1. gaseous MoFCl3, name: trichlorofluoromolybdenum: CCSD(T)//ωB97X-D3(BJ) (remark: not checked against measurements) VIE 9.09 eV, adiabatic ionization potential 8.95 eV, adiabatic EA 2.70 eV, first VDE of the corresponding monoanion 3.60 eV
2. gaseous Cu(PMe3), name: (trimethylphosphine)copper: B2GP-PLYP-D3(BJ)//ωB97X-D3(BJ) (remark: not checked against measurements) VIE 5.18 eV, adiabatic ionization potential 5.08 eV, adiabatic electron affinity for forming the anion as weakly bound fragments 0.44 eV, vertical detachment energy of the anion (weakly bound fragments) 1.27 eV
3. gaseous Cu(OiPr), name: isopropoxocopper: PBE0-D3(BJ)//ωB97X-D3(BJ) (remark: not checked against measurements) VIE 8.18 eV, adiabatic ionization potential 8.02 eV, EA_v 1.01 eV, adiabatic EA 1.09 eV, first VDE of the corresponding monoanion 1.19 eV
4. gaseous ZnEt(OtBu), name: (tert-butoxo)(ethyl)zinc: ωB97M-V//ωB97X-D3(BJ) (remark: not checked against measurements) VIE 9.05 eV, adiabatic ionization potential 8.63 eV
5. gaseous InH3(CO), name: carbonyltrihydridoindium: CCSD(T)//ωB97X-D3(BJ) (remark: not checked against measurements) VIE 10.27 eV, adiabatic ionisation energy (cation relaxes to weakly associated fragments) 9.31 eV, adiabatic EA 0.50 eV, first VDE of the corresponding monoanion 1.32 eV
6. gaseous HfCl3(NHMe), name: trichloro(methylamido)hafnium: CCSD(T)//ωB97X-D3(BJ) (remark: not checked against measurements) VIE 9.78 eV, adiabatic ionization potential 9.12 eV, EA_v -0.03 eV, adiabatic EA 0.66 eV, first VDE of the corresponding monoanion 1.99 eV
7. gaseous Zr(NCO)4, name: tetrakis(isocyanato)zirconium: B2GP-PLYP-D3(BJ)//ωB97X-D3(BJ) (remark: not checked against measurements) VIE 11.02 eV, adiabatic ionization potential 10.65 eV, EA_v 1.05 eV, adiabatic EA 1.65 eV, first VDE of the corresponding monoanion 2.46 eV
8. gaseous H2S2, name: disulfane: B2GP-PLYP-D3(BJ)//ωB97X-D3(BJ) VIE 9.96 eV, adiabatic ionization potential 8.90 eV, adiabatic EA 0.71 eV
9. gaseous ZrF3(NMe2), name: (dimethylamido)trifluorozirconium: B2GP-PLYP-D3(BJ)//ωB97X-D3(BJ) (remark: not checked against measurements) VIE 9.17 eV, adiabatic ionization potential 8.52 eV, adiabatic EA 0.19 eV, first VDE of the corresponding monoanion 1.42 eV
10. gaseous Ga(NCO), name: (isocyanato)gallium: B2GP-PLYP-D3(BJ)//ωB97X-D3(BJ) (remark: not checked against measurements) VIE 10.34 eV, adiabatic ionization potential 9.78 eV, EA_v 0.18 eV, adiabatic EA 0.30 eV, first VDE of the corresponding monoanion 0.42 eV
11. gaseous AsCl2Br, name: bromodichloroarsine: B2GP-PLYP-D3(BJ)//ωB97X-D3(BJ) VIE 10.43 eV
12. gaseous SiMeCl2, name: dichloro(methyl)silicon: PBE0-D3(BJ)//ωB97X-D3(BJ) (remark: not checked against measurements) VIE 8.51 eV, adiabatic ionization potential 7.32 eV, EA_v 1.19 eV, first VDE of the corresponding monoanion 2.81 eV